extra Ru atom in phosphosilicate glass with one P to eight Si, charge state +1, averaged over cells; HSE06 on r2SCAN geometries (remark: not checked against measurements; the glass is a bond-switching model); barrier to diffuse 10 Å from its lowest-energy site 1.03 eV
an extra Li atom in amorphous Ta3N5, charge +1, mean over cells; HSE06 on r2SCAN geometries (remark: not checked against measurements; a learned potential made the glass; a lower path may be missing); barrier to diffuse 10 Å from its lowest-energy site 2.10 eV
Al interstitial in a-LaAlO₃, charge state +3, averaged over cells; r²SCAN (remark: not checked against measurements; a learned potential made the glass; a lower path may be missing); barrier to diffuse 10 Å from its lowest-energy site 3.72 eV
extra ruthenium atom in organosilicate glass (SiCOH) with one methyl group per three Si, charge state 0, averaged over cells; r2SCAN+rVV10 on r2SCAN geometries (remark: not checked against measurements; the glass is a bond-switching model; a saddle is unconfirmed; a lower path may be missing); barrier to diffuse 10 Å from its lowest-energy site 2.32 eV
one extra Al atom in 7% F fluorosilicate glass (SiOF), charge state 0, averaged over cells; PBEsol on r2SCAN geometries (remark: not checked against measurements; the glass is a bond-switching model; charge or spin leaves the guest in some cells); barrier to diffuse 10 Å from its lowest-energy site 2.30 eV
an extra Ga atom in amorphous sp²-bonded BN, charge +1, mean over cells; DD-PBE0 on r2SCAN geometries (remark: not checked against measurements; the glass is a bond-switching model; may be too low, as a lower state was found); barrier to diffuse 10 Å from its lowest-energy site 3.18 eV
one excess Ge atom in methyl-terminated silicate glass (SiCOH) having 2 methyl groups per 3 Si atoms, charge state 0, averaged over cells; HSE06 on r2SCAN geometries (remark: not checked against measurements; the glass is a bond-switching model; an electronic state is unsure); barrier to diffuse 10 Å from its lowest-energy site 2.68 eV
an extra K atom in amorphous sp²-bonded BN, charge +1, mean over cells; r2SCAN+rVV10 on r2SCAN geometries (remark: not checked against measurements; the glass is a bond-switching model; the guest binds to a flaw of the glass in some cells; may be too low, as a lower state was found; a saddle is unconfirmed; a lower path may be missing); barrier to diffuse 10 Å from its lowest-energy site 3.46 eV
H-free amorphous silicon oxycarbide (9% C) with one extra In atom, charge state +1, averaged over cells; r2SCAN+rVV10 on r2SCAN geometries (remark: not checked against measurements; the glass is a bond-switching model; a lower path may be missing); barrier to diffuse 10 Å from its lowest-energy site 1.42 eV
an extra Cu atom in amorphous Ta3N5, charge +1, mean over cells; r2SCAN+rVV10 on r2SCAN geometries (remark: not checked against measurements; a learned potential made the glass; a lower path may be missing); barrier to diffuse 10 Å from its lowest-energy site 1.83 eV
an extra Li atom in amorphous Si4O5N2, charge 0, mean over cells; HSE06 on r2SCAN geometries (remark: not checked against measurements; a learned potential made the glass; charge or spin leaves the guest in some cells); barrier to diffuse 10 Å from its lowest-energy site 1.25 eV
added copper atom in amorphous SiO₂ with OH/Si = 1/6, charge state +1, averaged over cells; r2SCAN+rVV10 on r2SCAN geometries (remark: not checked against measurements; the glass is a bond-switching model); barrier to diffuse 10 Å from its lowest-energy site 0.96 eV
an extra La atom in amorphous Ga2O3, charge +3, mean over cells; PBEsol on r2SCAN geometries (remark: not checked against measurements; a learned potential made the glass); barrier to diffuse 10 Å from its lowest-energy site 4.23 eV
Cs interstitial in a-InGaZnO₄, charge state +1, averaged over cells; r2SCAN+rVV10 on r2SCAN geometries (remark: not checked against measurements; a learned potential made the glass; a lower path may be missing); barrier to diffuse 10 Å from its lowest-energy site 3.83 eV
an extra Cu atom in organosilicate glass (SiCOH) with CH2 as a quarter of its bridges, charge 0, mean over cells; DD-PBE0 on r2SCAN geometries (remark: not checked against measurements; the glass is a bond-switching model; a saddle is unconfirmed); barrier to diffuse 10 Å from its lowest-energy site 0.95 eV
Co interstitial in a-HfSiO₄, charge state 0, averaged over cells; r²SCAN (remark: not checked against measurements; a learned potential made the glass; charge or spin leaves the guest in some cells; an electronic state is unsure); barrier to diffuse 10 Å from its lowest-energy site 1.34 eV
an extra Ir atom in amorphous SiO2, charge 0, mean over cells; HSE06 on r2SCAN geometries (remark: not checked against measurements; a learned potential made the glass); barrier to diffuse 10 Å from its lowest-energy site 2.13 eV
an extra K atom in amorphous Si2N2O, charge +1, mean over cells; PBEsol on r2SCAN geometries (remark: not checked against measurements; a learned potential made the glass; the guest binds to a flaw of the glass in some cells); barrier to diffuse 10 Å from its lowest-energy site 4.81 eV
Cs interstitial in a-Si₃N₄, charge state +1, averaged over cells; DD-PBE0 on r2SCAN geometries (remark: not checked against measurements; a learned potential made the glass; the guest binds to a flaw of the glass in some cells; a lower path may be missing); barrier to diffuse 10 Å from its lowest-energy site 7.89 eV
Al interstitial in a-SiO₂, charge state 0, averaged over cells; PBEsol on r2SCAN geometries (remark: not checked against measurements; a learned potential made the glass; a lower path may be missing; charge or spin leaves the guest in some cells); barrier to diffuse 10 Å from its lowest-energy site 2.22 eV
interstitial Ru in Si-rich a-SiN:H (13 at.% H), charge state 0, averaged over cells; HSE06 on r2SCAN geometries (remark: not checked against measurements; the glass is a bond-switching model); barrier to diffuse 10 Å from its lowest-energy site 4.24 eV
one excess Rb atom in hydrogenated a-SiN at 20 at.% H, charge state +1, averaged over cells; DD-PBE0 on r2SCAN geometries (remark: not checked against measurements; the glass is a bond-switching model; the guest binds to a flaw of the glass in some cells; a lower path may be missing); barrier to diffuse 10 Å from its lowest-energy site 2.54 eV
Pb interstitial in a-Al₂O₃, charge state +2, averaged over cells; PBEsol on r2SCAN geometries (remark: not checked against measurements; a learned potential made the glass; a lower path may be missing); barrier to diffuse 10 Å from its lowest-energy site 4.08 eV
Li interstitial in a-SrTiO₃, charge state +1, averaged over cells; HSE06 on r2SCAN geometries (remark: not checked against measurements; a learned potential made the glass); barrier to diffuse 10 Å from its lowest-energy site 1.43 eV